Simulation summary

Formula	Symmetry	System	Functional	Result
InBi	I4/m	neutral H interstitial, 24-atom cell, In-rich	DFT (PBEsol)	defect formation energy 0.54 eV
In2GaSb3	P-4m2	-	r2SCAN+rVV10	volume 32.5 Å³ per atom